{"compound": "Hf₂ZrTiS₈", "space_group": "#10", "method": "PBE+D3(BJ)", "remark": "doubtful", "conduction-band effective mass [m_e]": 0.64}
{"compound": "InGaSSe", "space_group": "#160", "method": "PBE+D3(BJ)", "conduction-band effective mass [m_e]": 0.12}
{"compound": "InAlO3", "space_group": "R3c", "method": "DFT-r2SCAN", "conduction-band effective mass [m_e]": 0.31}
{"compound": "Mg₃ZnO₄", "space_group": "#65", "method": "PBEsol+D3", "conduction-band effective mass [m_e]": 0.30}
{"compound": "YScInN3", "space_group": "Imm2", "method": "DFT-PBE", "conduction-band effective mass [m_e]": 0.40}
{"compound": "Hg₄TeSO₈", "space_group": "#3", "method": "rev-vdW-DF2", "conduction-band effective mass [m_e]": 0.33}
{"compound": "SnPbSi2O8", "space_group": "Pm", "method": "DFT-r2SCAN", "conduction-band effective mass [m_e]": 0.32}
{"compound": "HfZr2SnS8", "space_group": "Cm", "system": "sheet, 1 layer", "method": "r²SCAN+D3(BJ)", "conduction-band effective mass [m_e]": 0.39}
{"compound": "ScAlN₂", "space_group": "#8", "method": "DFT-PBEsol", "conduction-band effective mass [m_e]": 0.34}
{"compound": "Mo₂S₃Se", "space_group": "#11", "system": "2D form, 3-layer slab", "method": "DFT (LDA)", "remark": "doubtful", "conduction-band effective mass [m_e]": 0.62}
{"compound": "Hf3ZrSe8", "system": "sheet", "method": "GLLB-SC", "remark": "doubtful: the result may have an error that comes from the set-up or the analysis", "conduction-band effective mass [m_e]": 0.41}
{"compound": "Ba₂LaSbO₆", "space_group": "#12", "method": "rev-vdW-DF2", "conduction-band effective mass [m_e]": 0.60}
{"compound": "CdIn₂Se₃S", "space_group": "#1", "method": "DFT-r2SCAN", "conduction-band effective mass [m_e]": 0.16}
{"compound": "AgBiO₂", "space_group": "#166", "method": "revPBE+D3(BJ)", "conduction-band effective mass [m_e]": 0.43}
{"compound": "YNbO₄", "space_group": "#13", "method": "DFT (LDA)", "conduction-band effective mass [m_e]": 1.87}
{"compound": "Tl₃AsSeS₂", "space_group": "#8", "method": "DFT-PBEsol", "conduction-band effective mass [m_e]": 0.24}
{"compound": "SnPt2S2Se4", "space_group": "C2", "method": "r²SCAN+D3(BJ)", "remark": "doubtful", "conduction-band effective mass [m_e]": 0.68}
{"compound": "TiSiO₄", "space_group": "#119", "method": "PW91", "remark": "doubtful", "conduction-band effective mass [m_e]": 1.07}
{"compound": "K₄AgAuAs₂", "space_group": "#12", "method": "DFT-PBE", "conduction-band effective mass [m_e]": 0.42}
{"compound": "ScInGa2O6", "space_group": "Cm", "method": "DFT-PBEsol", "conduction-band effective mass [m_e]": 0.30}
{"compound": "monoclinic GaTe", "space_group": "C2/m", "system": "sheet, 2 layers", "method": "r²SCAN+D3(BJ)", "conduction-band effective mass [m_e]": 0.26}
{"compound": "MgSnPb₃Se₃Te₂", "space_group": "#8", "method": "DFT-PBE", "remark": "doubtful", "conduction-band effective mass [m_e]": 0.21}
{"compound": "Na₃OBr", "space_group": "#221", "method": "DFT-PBEsol", "conduction-band effective mass [m_e]": 0.29}
{"compound": "Al₅P₄As", "space_group": "#160", "method": "DFT-PBE", "conduction-band effective mass [m_e]": 0.33}